1. CH3CH(CH)OH on Rh(111): rev-vdW-DF2 (remark: some starts fell apart, so it may be short-lived) Bader charge on the adsorbate (net) -0.18 e, ΔΦ_ads at an area of 1.01 nm² per adsorbate -0.79 eV, wavenumber of the stiffest harmonic adsorbate mode 3474 cm⁻¹
2. tricarbonyl(2,3-dimethylbutadiene)ruthenium adsorbed on TiN(111), with a full layer of NH in the places of the next N, coverage 1.08 per nm², intact: r²SCAN+rVV10 (remark: an idealized termination) Bader charge on the adsorbate (net, positive for electron loss) -0.02 e, adsorbate-induced work-function shift, Δφ 0.24 eV